DFT results

Crystal & Space group & Functional & Atomic volume [Å3/atom] \\
\hline
InNbP2O8 & C2/m & DFT (PBEsol) & 16 \\
Zr$_2$CoNiSi$_2$ & C2/m, No. 12 & PET-OMat-S (machine-learned potential) & 15 \\